Computed values

compound, space group, system, method, result, expt.
barite (BaSO4), -, (101) surface plane, r2SCAN, surface formation energy 0.53 J m-2, -
ZrN, #194, NM calculation, r2SCAN, D_calc 6.19 g/cm3; atomisation energy per atom 7.01 eV atom⁻¹; Fermi-level density of states 0.396 per eV per atom, "ZrN (B1, Fm-3m): density 7.3 g/cm³ (X-ray); ZrN (Fm-3m): cohesive energy 335 kcal/mol, or 7.26 eV per atom"